Calculated properties

| Compound | Space group | experiment | Method | Shear modulus μ [GPa] | Modulus of elasticity [GPa] |
|---|---|---|---|---|---|
| BaCaP₁₂Th₁₀ | P6₃/mmc | - | r2SCAN | 51 | 130 |
| GeMo₃ | P4/nmm | - | r2SCAN | 127 | 322 |
| Cd₈Sb₂Te₅ | C2/c | - | r2SCAN+rVV10 | 14 | 39 |
| N₂O₆Sr | Pa3̄ | shear modulus = 11.5 GPa (293 K, Hill average of single-crystal elastic constants), Young's modulus = 36 GPa (298 K, Hill average of single-crystal elastic constants) | r2SCAN+rVV10 | 15 | 41 |
| As₂In₃P₂Tl | Cmm2 | - | r2SCAN | 30 | 76 |
| Pb3SnO6 | R3 | - | r2SCAN | 50 | 131 |
| BaHo2Te4 | Pnma | - | r2SCAN+rVV10 | 24 | 61 |
| Ca2NiSi3 | Fddd | - | PBEsol | 49 | 121 |
| FMoNi₂O₁₁Re₂Ru | Amm2 | - | r2SCAN | 92 | 241 |
| B₈IIr₈ | C2/m | - | r2SCAN | 32 | 81 |
| As₂FeNaO₇ | P2₁/c | - | r2SCAN+U | 38 | 97 |
| Ir₂LiPt₂ | P3̄m1 | - | LDA | 107 | 278 |
| Ba₅HfIn₃O₁₈Ta₃ | P2₁/m | - | r2SCAN | 84 | 216 |
| Lu3NbO7 | P1 | - | r2SCAN | 78 | 202 |
| Al₈F₄₈InNa₆Rb₁₇ | R3m | - | r2SCAN | 22 | 57 |
| CrO₂ | Pbca | - | r2SCAN | 107 | 277 |
| Ir₂O₆Sc | P3̄1m | - | r2SCAN | 51 | 141 |
| Co₇Sb₄Sc₄ | P4̄3m | - | r2SCAN | 73 | 186 |
| AuMo₂Ti | P4₂/mmc | - | r2SCAN | 66 | 181 |
| CaFe₂Ni₃ | P6/mmm | - | r2SCAN | 73 | 184 |
| BaLaSi₂Zn₂ | P3̄m1 | - | r2SCAN | 45 | 110 |
| Mn₃Ni₃O₁₆V₄ | R32 | - | r2SCAN+U | 57 | 148 |
| BCdHf | P3̄m1 | - | r2SCAN+rVV10 | 63 | 163 |
| BBeIr₂Sr | I4mm | - | r2SCAN | 60 | 150 |